First-principles data

Within HSE06 on r2SCAN+rVV10 geometries, polar orthorhombic (Pca21) ZrO2 with Ga on 6.25% of the cation sites and compensating vacancies on 1.56% of the O sites (clamped to the polar phase's (001) plane at 0% biaxial strain, in its own lowest orientation, one quasi-random Zr30Ga2O63 cell) (remark: not checked against measurements) is found to have an energy referenced to the polar Pca21 film of 0.0 meV per formula unit.
Within r2SCAN+rVV10, polar orthorhombic (Pca21) HfO₂ with Lu on 6.25% of the cation sites and compensating vacancies on 1.56% of the O sites (clamped to the polar phase's (001) plane at -2% biaxial strain, in its own lowest orientation, one quasi-random Hf30Lu2O63 cell) (remark: not checked against measurements) is found to have an energy referenced to the polar Pca21 film of -25.3 meV per formula unit.
Within r2SCAN, La-doped tetragonal (P42/nmc) HfO₂ with La on 6.25% of cation sites and compensating vacancies on 1.56% of O sites (clamped to the polar phase's (001) plane at -2% biaxial strain, in its own lowest orientation, one quasi-random Hf30La2O63 cell) (remark: the same calculation in r2SCAN+rVV10 missed its lab check; the tetragonal cell is distorted, and is tetragonal only on average) is found to have an energy referenced to the polar Pca21 film of 32.0 meV per formula unit.
Within r2SCAN, antipolar orthorhombic (Pbca) ZrO2 with Ba on 6.25% of the cation sites and compensating vacancies on 3.12% of the O sites (clamped to the polar phase's (111) plane at 0% biaxial strain, in its own lowest orientation, one quasi-random Zr30Ba2O62 cell) (remark: not checked against measurements) is found to have an energy referenced to the polar Pca21 film of -18.8 meV per formula unit.
Within r2SCAN+rVV10, O-deficient, Sr-doped monoclinic Hf₀.₅Zr₀.₅O₂ (P21/c), 6.25% of cation sites holding Sr and 3.12% of O sites empty for charge neutrality (clamped to the polar phase's (001) plane at 0% biaxial strain, in its own lowest orientation, one quasi-random Hf15Zr15Sr2O62 cell) (remark: not checked against measurements) is found to have an energy referenced to the polar Pca21 film of -11.0 meV per formula unit.
Within HSE06 on r2SCAN+rVV10 geometries, tetragonal (P42/nmc) HfO2 with Sc on 12.5% of the cation sites and compensating vacancies on 3.12% of the O sites (clamped to the polar phase's (001) plane at +2% biaxial strain, in its own lowest orientation, one quasi-random Hf28Sc4O62 cell) (remark: the same calculation in r2SCAN+rVV10 missed its lab check; the tetragonal cell is distorted, and is tetragonal only on average) is found to have an energy referenced to the polar Pca21 film of 9.8 meV per formula unit.
Be-doped tetragonal (P42/nmc) ZrO₂ with Be on 3.12% of cation sites and compensating vacancies on 1.56% of O sites (clamped to the polar phase's (001) plane at -2% biaxial strain, in its own lowest orientation, one quasi-random Zr31BeO63 cell) was studied in r2SCAN (remark: the same calculation in r2SCAN+rVV10 missed its lab check), where its energy referenced to the polar Pca21 film equals -15.1 meV per formula unit.
Within PBEsol, Sr-doped tetragonal (P42/nmc) Hf₀.₅Zr₀.₅O₂ with Sr on 3.12% of cation sites and compensating vacancies on 1.56% of O sites (clamped to the polar phase's (111) plane at -3% biaxial strain, in its own lowest orientation, one quasi-random Zr16Hf15SrO63 cell) (remark: the same calculation in r2SCAN+rVV10 missed its lab check; the tetragonal cell is distorted, and is tetragonal only on average) is found to have an energy referenced to the polar Pca21 film of -18.2 meV per formula unit.
Within r2SCAN, polar orthorhombic (Pca21) Hf₀.₅Zr₀.₅O₂ with N on 3.12% of the anion sites and compensating vacancies on 1.56% of the O sites (clamped to the polar phase's (111) plane at +2% biaxial strain, in its own lowest orientation, one quasi-random Hf16Zr16O61N2 cell) (remark: not checked against measurements) is found to have an energy referenced to the polar Pca21 film of 0.0 meV per formula unit.
tetragonal (P42/nmc) HfO2 with N on 3.12% of the anion sites and compensating vacancies on 1.56% of the O sites (clamped to the polar phase's (111) plane at +2% biaxial strain, in its own lowest orientation, Hf32O61N2 cell) was studied in HSE06 on r2SCAN+rVV10 geometries (remark: the same calculation in r2SCAN+rVV10 missed its lab check; the tetragonal cell is distorted, and is tetragonal only on average), where its energy referenced to the polar Pca21 film equals 27.0 meV per formula unit.
Within r2SCAN+rVV10, m-phase HfO₂ (P21/c) with a tin content of 6.25% of all cations (clamped to the polar phase's (001) plane at -2% biaxial strain, in its own lowest orientation, one quasi-random Hf30Sn2O64 cell) (remark: not checked against measurements) is found to have an energy referenced to the polar Pca21 film of -32.9 meV per formula unit.
La-doped tetragonal (P42/nmc) ZrO₂ with La on 6.25% of cation sites and compensating vacancies on 1.56% of O sites (clamped to the polar phase's (111) plane at -2% biaxial strain, in its own lowest orientation, one quasi-random Zr30La2O63 cell) was studied in HSE06 on r2SCAN+rVV10 geometries (remark: the same calculation in r2SCAN+rVV10 missed its lab check), where its energy referenced to the polar Pca21 film equals -19.1 meV per formula unit.